r2SCAN meta-GGA predicts that CaTi5O11 (Pnma, orthorhombic) has a √⟨u_a²⟩ of Ca at 298 K of 0.074 angstrom, an rms displacement u_rms of Ca along [010] at T = 298 K of 0.129 angstrom, an rms displacement of Ca along c at 298 K of 0.080 angstrom, a √⟨u_a²⟩ of Ti at 298 K of 0.063 angstrom, an rms displacement u_rms of Ti along [010] at T = 298 K of 0.069 angstrom and an rms displacement of Ti along c at 298 K of 0.062 angstrom.
HSE06+SOC gives free holes in BaZr2O5 (C2/m, monoclinic) a peak relaxation-time-normalized power factor at 300 K of 4.8 ×10¹⁰ W/(m K² s), a peak relaxation-time-normalized power factor at 600 K of 7.3 ×10¹⁰ W/(m K² s) and a peak relaxation-time-normalized power factor at 900 K of 10 ×10¹⁰ W/(m K² s).
r2SCAN meta-GGA predicts that IrSiSe (P21/c) (at 600 K) has a frequency ω at which the normalized cumulative κ_L of 100 nm grains reaches 50% of 81 1/cm and a frequency ω at which the normalized cumulative κ_L of 100 nm grains reaches 90% of 145 1/cm.
r2SCAN meta-GGA gives NaH2PO4·H2O (Pna2_1, orthorhombic) an elastic stiffness C44 of 18.0 GPa, an elastic stiffness C55 of 15.5 GPa and an elastic stiffness C66 of 15.2 GPa.